Calculated properties

Task: estimate the r2SCAN result for Li3MgPd2Si2 (space group R3m).
Answer: transparency bandwidth above the lowest plasmon energy 0.00 eV, width of the spectral range with hyperbolic behavior 0.00 eV, chroma C* 75, CIELAB L* 88, a* (CIE 1976 L*a*b*) -5 and CIE 1976 colour parameter b* 74

Q: What does r²SCAN+D3 give for Ba2 N2 Te1 (space group C2/m)?
A: The transparency bandwidth above the lowest plasmon energy is 0.68 eV, the width of the spectral range with hyperbolic behavior is 0.79 eV, the chroma C* is 11, the CIELAB L* is 48, the a* (CIE 1976 L*a*b*) is 1 and the CIE 1976 colour parameter b* is -11.

Q: What does r2SCAN give for Au1 O6 Pb2 Sr1 (space group Cmmm)?
A: The transparency bandwidth above the lowest plasmon energy is 0.86 eV, the width of the spectral range with hyperbolic behavior is 0.65 eV, the chroma C* is 5, the CIELAB L* is 51, the a* (CIE 1976 L*a*b*) is 3 and the CIE 1976 colour parameter b* is -5.

Q: What does r2SCAN give for Ni2 S2 Tl1 (space group I4/mmm)?
A: The transparency bandwidth above the lowest plasmon energy is 0.00 eV, the width of the spectral range with hyperbolic behavior is 0.11 eV, the chroma C* is 17, the CIELAB L* is 71, the a* (CIE 1976 L*a*b*) is -11 and the CIE 1976 colour parameter b* is 13.

Task: estimate the r2SCAN result for Br2 F1 Ta1 (space group C2/m).
Answer: transparency bandwidth above the lowest plasmon energy 3.75 eV, width of the spectral range with hyperbolic behavior 1.03 eV, chroma C* 22, CIELAB L* 54, a* (CIE 1976 L*a*b*) 3 and CIE 1976 colour parameter b* 22

Task: estimate the r²SCAN+rVV10 result for Cd1 F6 Hg2 Sb1 (space group P-31m).
Answer: transparency bandwidth above the lowest plasmon energy 1.79 eV, width of the spectral range with hyperbolic behavior 3.90 eV, chroma C* 1, CIELAB L* 80, a* (CIE 1976 L*a*b*) 0.00 and CIE 1976 colour parameter b* 1

Q: What does r2SCAN give for Li2 Pd1 Sb1 (space group F-43m)?
A: The transparency bandwidth above the lowest plasmon energy is 0.56 eV, the width of the spectral range with hyperbolic behavior is 0.00 eV, the chroma C* is 60, the CIELAB L* is 49, the a* (CIE 1976 L*a*b*) is 60 and the CIE 1976 colour parameter b* is -3.

Q: What does r2SCAN give for Mo1 N1 O2 Sr1 (space group Pmma)?
A: The transparency bandwidth above the lowest plasmon energy is 1.05 eV, the width of the spectral range with hyperbolic behavior is 0.64 eV, the chroma C* is 21, the CIELAB L* is 58, the a* (CIE 1976 L*a*b*) is 16 and the CIE 1976 colour parameter b* is 13.

Task: estimate the r2SCAN result for Dy2Sc3S6 (space group C2/m).
Answer: transparency bandwidth above the lowest plasmon energy 0.00 eV, width of the spectral range with hyperbolic behavior 0.00 eV, chroma C* 30, CIELAB L* 40, a* (CIE 1976 L*a*b*) 29 and CIE 1976 colour parameter b* 3

Task: estimate the r2SCAN result for Au3 Cs1 (space group P6/mmm).
Answer: transparency bandwidth above the lowest plasmon energy 0.08 eV, width of the spectral range with hyperbolic behavior 0.40 eV, chroma C* 5, CIELAB L* 71, a* (CIE 1976 L*a*b*) -5 and CIE 1976 colour parameter b* -1

Task: estimate the r2SCAN result for LiAuZn2 (space group Fm-3m).
Answer: transparency bandwidth above the lowest plasmon energy 0.00 eV, width of the spectral range with hyperbolic behavior 0.00 eV, chroma C* 24, CIELAB L* 92, a* (CIE 1976 L*a*b*) -3 and CIE 1976 colour parameter b* 24

Task: estimate the r2SCAN result for ordered Ba₀.₅Sr₀.₅Ga₂ (space group P6/mmm).
Answer: transparency bandwidth above the lowest plasmon energy 0.00 eV, width of the spectral range with hyperbolic behavior 0.00 eV, chroma C* 25, CIELAB L* 64, a* (CIE 1976 L*a*b*) 24 and CIE 1976 colour parameter b* -8

Task: estimate the r²SCAN+rVV10 result for Ac2 Bi1 O2 Sb1 (space group P-4m2).
Answer: transparency bandwidth above the lowest plasmon energy 0.00 eV, width of the spectral range with hyperbolic behavior 2.13 eV, chroma C* 14, CIELAB L* 79, a* (CIE 1976 L*a*b*) 6 and CIE 1976 colour parameter b* 13

Q: What does r²SCAN+rVV10 give for Nb1 S2 Sn1 (space group P6₃/mmc)?
A: The transparency bandwidth above the lowest plasmon energy is 0.00 eV, the width of the spectral range with hyperbolic behavior is 0.68 eV, the chroma C* is 8, the CIELAB L* is 68, the a* (CIE 1976 L*a*b*) is 7 and the CIE 1976 colour parameter b* is -4.

Q: What does r2SCAN give for Li1 Sb2 (space group P4/mmm)?
A: The transparency bandwidth above the lowest plasmon energy is 0.16 eV, the width of the spectral range with hyperbolic behavior is 0.00 eV, the chroma C* is 0.00, the CIELAB L* is 96, the a* (CIE 1976 L*a*b*) is 0.00 and the CIE 1976 colour parameter b* is 0.00.

Task: estimate the r2SCAN result for F5 Hg3 O1 Ta1 (space group Cm).
Answer: transparency bandwidth above the lowest plasmon energy 0.01 eV, width of the spectral range with hyperbolic behavior 0.51 eV, chroma C* 10, CIELAB L* 61, a* (CIE 1976 L*a*b*) -3 and CIE 1976 colour parameter b* -10

Task: estimate the r²SCAN+rVV10 result for LuTe2 (space group Immm).
Answer: transparency bandwidth above the lowest plasmon energy 0.00 eV, width of the spectral range with hyperbolic behavior 1.63 eV, chroma C* 13, CIELAB L* 63, a* (CIE 1976 L*a*b*) 10 and CIE 1976 colour parameter b* 8

Task: estimate the r2SCAN result for NiAs-type ScTe (space group P6₃/mmc).
Answer: transparency bandwidth above the lowest plasmon energy 0.00 eV, width of the spectral range with hyperbolic behavior 0.00 eV, chroma C* 7, CIELAB L* 53, a* (CIE 1976 L*a*b*) 4 and CIE 1976 colour parameter b* -6

Task: estimate the r2SCAN result for Ag1 O1 (space group Cccm).
Answer: transparency bandwidth above the lowest plasmon energy 0.00 eV, width of the spectral range with hyperbolic behavior 0.00 eV, chroma C* 7, CIELAB L* 63, a* (CIE 1976 L*a*b*) -1 and CIE 1976 colour parameter b* -7

Q: What does r2SCAN give for Na5LiSn2 (space group I-42d)?
A: The transparency bandwidth above the lowest plasmon energy is 0.00 eV, the width of the spectral range with hyperbolic behavior is 0.00 eV, the chroma C* is 20, the CIELAB L* is 67, the a* (CIE 1976 L*a*b*) is -3 and the CIE 1976 colour parameter b* is -19.

Task: estimate the r²SCAN+rVV10 result for Ag1 Br1 O1 Sc1 (space group Pmmn).
Answer: transparency bandwidth above the lowest plasmon energy 2.06 eV, width of the spectral range with hyperbolic behavior 1.73 eV, chroma C* 33, CIELAB L* 43, a* (CIE 1976 L*a*b*) 31 and CIE 1976 colour parameter b* 12

Task: estimate the r²SCAN+rVV10 result for Hg1 Nb1 S2 (space group Pmc2₁).
Answer: transparency bandwidth above the lowest plasmon energy 0.00 eV, width of the spectral range with hyperbolic behavior 0.63 eV, chroma C* 13, CIELAB L* 59, a* (CIE 1976 L*a*b*) -3 and CIE 1976 colour parameter b* -13

Q: What does r2SCAN give for Al5 Pt4 Si3 (space group P-43m)?
A: The transparency bandwidth above the lowest plasmon energy is 0.00 eV, the width of the spectral range with hyperbolic behavior is 0.00 eV, the chroma C* is 58, the CIELAB L* is 85, the a* (CIE 1976 L*a*b*) is 3 and the CIE 1976 colour parameter b* is 58.

Q: What does r2SCAN give for Cl4 Pb1 Ti4 (space group P-3m1)?
A: The transparency bandwidth above the lowest plasmon energy is 0.00 eV, the width of the spectral range with hyperbolic behavior is 0.85 eV, the chroma C* is 7, the CIELAB L* is 72, the a* (CIE 1976 L*a*b*) is 1 and the CIE 1976 colour parameter b* is -7.